First-principles data

Crystal  Symmetry  Case  Functional  Density of states within about 0.4 eV of the Fermi level [states/eV per atom]
V2Ti3Si3  P63/mcm, #193  -  GGA-PBE  0.681
TaTiCN  R3m, #160  O_N defect, doped with 25% oxygen  r²SCAN  0.300